DFT results

formula; case; functional; remark; result
O vacancy in the vicinity of the a-InGaZnO4/a-SiO2 interface; distance to interface 1 = 0.8 Å, in a-InGaZnO4, nearest neighbors 1 × Ga, 1 × In, 1 × Si; HISS; "one site in one model; a metastable level in HSE06; the glass itself may hold the carrier; the same calculation in HSE06 missed its lab check"; +1/0 CTL referenced to the VBM of amorphous InGaZnO4 3.26 eV
N_O-F complex near the a-Al2O3/a-InGaZnO4 interface; 2.5 angstroms inside the InGaZnO4 (amorphous) from interface 1; TASK; "one site in one model; a metastable level in HSE06; the glass itself may hold the carrier; includes a wider rearrangement of the stack; an unsure charge correction; the same calculation in HSE06 missed its lab check"; "0/-1 CTL referenced to the VBM of amorphous InGaZnO4 0.65 eV; -1/-2 CTL referenced to the VBM of amorphous InGaZnO4 0.68 eV"